DFT results

clean NiAl (110) facet, bis(ethylcyclopentadienyl)ruthenium adsorbed on a full inhibitor layer of aniline (bound by aniline → C6H6N* + ½ H2; 4.3 per nm²), 0.92 nm² cell, gas at 10 Pa by transition-state theory on optB88-vdW//r2SCAN+rVV10 (remark: not checked against measurements; with estimated vibrations) => log10 of the equilibrium fractional coverage by the intact molecule, ignoring reactions (250 °C) -5.4
bare tungsten(110), HfCl4 adsorbed on a full inhibitor layer of FC6H4NH2 (bound by FC6H4NH2 → C6H5NF* + ½ H2; 2.7 per nm²), less one molecule per cell,, 1.48 nm² cell, gas at 10 Pa by transition-state theory on r2SCAN+rVV10 (remark: not checked against measurements; with estimated vibrations) => log10 of the equilibrium fractional coverage by the intact molecule, ignoring reactions (250 °C) 0.0
amorphous HfO2 film surface with an areal OH density of 6.7/nm², (cyclopentadienyl)trimethoxohafnium adsorbed on a full inhibitor layer of (dimethylamino)trimethylsilane (bound by SiMe3(NMe2) + H* → SiC3H9* + C2H7N; 2.5 per nm²), less one molecule per cell,, 1.19 nm² cell, gas at 10 Pa by transition-state theory on rev-vdW-DF2//r2SCAN+rVV10 (remark: not checked against measurements; one patch of a glass that a learned potential made; with estimated vibrations) => log10 of the equilibrium fractional coverage by the intact molecule, ignoring reactions (250 °C) -8.0
O-Ru(cymene)(chd·H)*-decorated amorphous Ta2O5 (4.7 OH per nm²), made by O-H* + Ru(cymene)(chd) → O-Ru(cymene)(chd·H)*, H2 adsorbed, 1.27 nm² cell, gas at 10 Pa by transition-state theory on ωB97M-V//r2SCAN+rVV10 (remark: not checked against measurements; one patch of a glass that a learned potential made; the slab has a lower form) => log10 of the equilibrium fractional coverage by the intact molecule, ignoring reactions (250 °C) -7.6
(0001) surface of wurtzite CoO bearing 5.7 bridging OH groups per square nanometre, representing cobalt native oxide, H2O adsorbed on a full inhibitor layer of butylphosphonic acid (bound by BuPO3H2 → PC4H10O3* + H*; 2.8 per nm²), 1.40 nm² cell, gas at 10 Pa by transition-state theory on optB88-vdW//r2SCAN+rVV10 (remark: r2SCAN+rVV10 missed its lab check on layers' densities and losses; includes a rearrangement of the surface; this method nearly closes the oxide's gap) => log10 of the equilibrium fractional coverage by the intact molecule, ignoring reactions (250 °C) -7.3
Si(100)-(2×1), with one H on each dimer atom, carrying the product of Mo(MeCp)(CO)2(NO) → Mo(MeCp)(CO)(NO)* + CO, H2 adsorbed, 1.18 nm² cell, gas at 10 Pa by transition-state theory on rev-vdW-DF2//r2SCAN+rVV10 (remark: not checked against measurements) => log10 of the equilibrium fractional coverage by the intact molecule, ignoring reactions (250 °C) -6.9
bare ruthenium(0001), RuO4 adsorbed on a full inhibitor layer of 1-hexyne (bound by BuCCH → C6H9* + ½ H2; 6.3 per nm²), less one molecule per cell,, 1.57 nm² cell, gas at 10 Pa by transition-state theory on optB88-vdW//r2SCAN+rVV10 (remark: not checked against measurements; it binds more strongly between the inhibitors; the adsorbed precursor is ionized, so this holds only at about one per cell; with estimated vibrations) => log10 of the equilibrium fractional coverage by the intact molecule, ignoring reactions (250 °C) -3.8
amorphous TiO2 with 4.1 OH per nm², carrying the product of O-H* + Mo(MeCp)(CO)2(NO) → O-Mo(CO)2(NO)* + MeCpH, H2 adsorbed, 1.46 nm² cell, gas at 10 Pa by transition-state theory on r2SCAN+rVV10 (remark: not checked against measurements; one patch of a glass that a learned potential made; with estimated vibrations) => log10 of the equilibrium fractional coverage by the intact molecule, ignoring reactions (250 °C) -9.3